Simulation summary

ScTiCu₄Al₂ in Fddd, Sc-site Hf (HfSc), sublattice concentration 1/4 by r2SCAN+D3(BJ)+SOC -> N(E) within ~0.4 eV of E_F 0.318 states/eV per atom